At the MACE-MPA-0 (machine-learned potential) level, Ga-site Zn in ordered AgGa$_{0.5}$Al$_{0.5}$O$_{2}$ (I$\bar{4}$) (1/4 substitution) shows a ΔE$_{sub}$ of 2.1 eV.
According to HSE06, Ca substituting for In in InS (Pnnm) (1 in 16) has a ΔE$_{sub}$ of -1.0 eV.
At the r2SCAN+D3(BJ) level, Bi substituting for Sn (site 2 of 2) in ZrTiSn2Se8 (P3m1) (1 in 6) shows a ΔE$_{sub}$ of 1.1 eV.
According to HSE06, Na-site Sr in Na$_{2}$B$_{2}$Se$_{7}$ (P$\bar{1}$) (1/8 substitution) has a ΔE$_{sub}$ of -0.9 eV.
At the r2SCAN+SOC level, Au-site Hg (next to 4 In and 4 Sb) in Au$_{3}$In$_{3}$BiSb$_{2}$ (P3m1) (1/12 substitution) (remark: doubtful: it includes the strain energy of another functional's geometry) shows a ΔE$_{sub}$ of 0.6 eV.
At the SOGGA level, Cd-site Hg in Sr$_{2}$CdO$_{3}$ (Imm2) (1/5 substitution) (remark: doubtful: it includes the strain energy of another functional's geometry) shows a ΔE$_{sub}$ of 1.1 eV.
According to MACE-MPA-0 (machine-learned potential), Cd-site Sn in cubic CdSe (F$\bar{4}$3m) (1/16 substitution) has a ΔE$_{sub}$ of 1.1 eV.
According to HSE06, As substituting for Te in LaCuOTe (P4/nmm) (1 in 8) (remark: doubtful: it includes the strain energy of another functional's geometry) has a ΔE$_{sub}$ of 1.0 eV.
At the HSE06 level, Se-site S (site 2 of 4) in Hg$_{5}$Zn$_{2}$Se$_{7}$ (P1) (1/14 substitution) shows a ΔE$_{sub}$ of 0.1 eV.
At the r2SCAN+D3(BJ)-ATM level, Se substituting for I in Li3ClI2 (Imm2) (1 in 10) (remark: doubtful: it includes the strain energy of another functional's geometry) shows a ΔE$_{sub}$ of 2.2 eV.
According to r2SCAN+rVV10, Cu-site Li (14-fold site) in Cu$_{17}$In$_{2}$ (R$\bar{3}$m) (1/34 substitution) (remark: doubtful: it includes the strain energy of another functional's geometry) has a ΔE$_{sub}$ of -0.4 eV.
According to HSE06, Au substituting for Pd (site 2 of 3) in La2Pd4BiSb3 (P-4m2) (1 in 16) (remark: doubtful: it includes the strain energy of another functional's geometry) has a ΔE$_{sub}$ of 0.9 eV.
According to HSE06, Ga-site As in MgPt$_{5}$Ga (P4/mmm) (1/4 substitution) has a ΔE$_{sub}$ of -0.3 eV.
According to r2SCAN, Si-site B (site 3 of 3) in Si$_{7}$CGe$_{6}$ (R3) (1/14 substitution) has a ΔE$_{sub}$ of 0.9 eV.
At the r2SCAN level, Cd-site Cu (site 3 of 3) in MgCd$_{5}$S$_{6}$ (R3) (1/20 substitution) shows a ΔE$_{sub}$ of 1.9 eV.
At the PBEsol level, Ge-site Sn in MnGaGe (P4/nmm) (1/8 substitution) shows a ΔE$_{sub}$ of 0.5 eV.
According to PET-OMat-S (machine-learned potential), Pt-site Pd in Nb$_{7}$Pt (R$\bar{3}$m) (1/4 substitution) has a ΔE$_{sub}$ of 0.8 eV.
At the HSE06 level, Nb-site Sc (6-fold site) in NbSeO$_{5}$ (P1) (1/4 substitution) shows a ΔE$_{sub}$ of 0.3 eV.
At the PET-OMat-S (machine-learned potential) level, S-site Te (site 5 of 5) in Mg$_{2}$Pb$_{5}$S$_{5}$Se$_{2}$ (Cm) (1/15 substitution) shows a ΔE$_{sub}$ of 0.7 eV.
At the r2SCAN+rVV10 level, Ge-site Al in tetragonal Cu$_{2}$CdGeSe$_{4}$ (1/4 substitution) (remark: doubtful: it includes the strain energy of another functional's geometry) shows a ΔE$_{sub}$ of -1.6 eV.
According to r2SCAN+D3(BJ)-ATM+SOC, Zr-site In in ZrSiC$_{2}$ (P3m1) (1/9 substitution) has a ΔE$_{sub}$ of 3.0 eV.
According to r2SCAN, Ti-site Li in Ti$_{4}$Co$_{7}$Ge$_{6}$ (Im$\bar{3}$m) (1/8 substitution) has a ΔE$_{sub}$ of 1.0 eV.
According to optPBE-vdW, W-site Mg in hexagonal WSi$_{2}$ (P6$_{2}$22) (1/9 substitution) has a ΔE$_{sub}$ of 1.9 eV.
At the r2SCAN+SOC level, Pb substituting for Mg (site 1 of 5) in Mg15Y (P-6m2) (1 in 45) (remark: doubtful: it includes the strain energy of another functional's geometry) shows a ΔE$_{sub}$ of -0.2 eV.
At the PBEsol level, Cd-site Cu (site 5 of 7) in Cd$_{7}$Se$_{6}$Te (R3m) (1/21 substitution) (remark: doubtful: it includes the strain energy of another functional's geometry) shows a ΔE$_{sub}$ of 1.6 eV.
According to r2SCAN+rVV10, Ga-site Al in Y$_{4}$GaTeSe$_{2}$ (P2/m) (1/4 substitution) has a ΔE$_{sub}$ of 1.0 eV.
At the PBEsol level, Ge-site Sn in ZnGeAs$_{2}$ (P$\bar{4}$m2) (1/8 substitution) shows a ΔE$_{sub}$ of -0.1 eV.
At the MS1 level, Si-site Nb in Zr$_{2}$Si (I4/mcm) (1/8 substitution) (remark: doubtful: it includes the strain energy of another functional's geometry) shows a ΔE$_{sub}$ of 3.4 eV.
At the PET-OMat-S (machine-learned potential) level, In-site Sn (next to 3 As and 1 P) in ordered In$_{0.4}$Ga$_{0.6}$P$_{0.2}$As$_{0.8}$ (Cm) (1/6 substitution) shows a ΔE$_{sub}$ of 0.5 eV.
According to MACE-MPA-0 (machine-learned potential), Cl substituting for O in LuAlB2O6 (R-3) (1 in 24) has a ΔE$_{sub}$ of 5.2 eV.
According to PET-MAD-S 1.6 (machine-learned potential), Pb substituting for Mg in MgTi4InC2 (P-6m2) (1 in 4) has a ΔE$_{sub}$ of -1.2 eV.
According to r2SCAN+SOC, Sr-site La in SrMgPt$_{2}$Zn (I$\bar{4}$m2) (1/5 substitution) (remark: doubtful: it includes the strain energy of another functional's geometry) has a ΔE$_{sub}$ of -0.8 eV.